[r²SCAN on HSE06 geometries] wurtzite gallium(III) nitride (space group #186), manganese dopant on a gallium site, charge -1, spin 5/2, about C3v symmetry, nucleus: Ga with 4 N at 1.91 to 1.96 Å, 3.18 Å from the atom with the most spin, mean of 3 alike: nuclear quadrupole coupling constant (NQCC) of gallium-69 = -10.1 MHz, net spin within the atom's Voronoi cell = 0.008 electrons